Simulation summary

crystal; system; theory; remark; defect-induced shift of the same atom's O K-edge onset [eV]; centre-of-gravity shift of the O K-edge absorption spectrum with respect to the same atom in the defect-free cell [eV]
InGaZnO₄ (amorphous); "O atom (neighbours Ga at 1.87 Å (which has 4 O), Ga at 1.92 Å (5 O), In at 2.09 Å (5 O); 2.91 Å from the defect) at an O vacancy (charge 0; the missing O was bonded to 2 In and 1 Ga; nearest metals In at 1.4 Å, Ga at 1.7 Å, In at 2.2 Å, Ga at 3.7 Å and Ga at 3.7 Å)"; r2SCAN with half a core hole; "such values missed their lab check; a learned potential made the glass"; -1.43; -0.21